DFT results

MgTiCl3 (Cmcm) / GGA-PBEsol / largest local spin magnetic moment μ_spin 1.795 μ_B